{"compound": "CHf2N3Ti2", "space_group": "Pmmm", "method": "hybrid DFT (HSE06)", "electronic density of states near the Fermi level (within about 0.2 eV) [states/eV per atom]": 0.299}